{"compound": "Sr2Ni2Si", "space_group": "R-3m", "method": "r²SCAN+rVV10", "volume per atom [Å^3/atom]": 25.1}
{"compound": "intermetallic FeZn7", "space_group": "Fm-3m, #225", "method": "r²SCAN", "compression modulus [GPa]": 102}
{"compound": "NaPd3B (sodium palladium boride)", "space_group": "Pm-3m, #221", "system": "(110) facet", "method": "r²SCAN", "surface energy per unit area [J m⁻²]": 1.38}
{"compound": "Ti2SnO6 (titanium tin oxide)", "space_group": "P42/mnm, #136", "system": "(100) facet", "method": "r²SCAN", "surface energy per unit area [J m⁻²]": 1.03}